At the TASK level, an O vacancy near the interface of Hf0.5Zr0.5O2/SiO2 on Si(001) (interface 2 (first one between SiO2 and Hf0.5Zr0.5O2), 0.9 Å into a-SiO2, site with bonds to 1 Si and 1 Zr) (remark: one site in one model; shallow levels aren't counted; includes a wider rearrangement of the stack) shows a single stable charge state over the full range of EF in the Si gap of 2 e. According to TASK, near-interface O vacancy in SiO2/Si(110) (z = 4.3 Å into a-SiO2 (z = 0 at interface 1), bonding neighbors: 2 Si) (remark: one site in one model; shallow levels aren't counted) has a single stable charge state over the full range of EF in the Si gap of 0.00 e.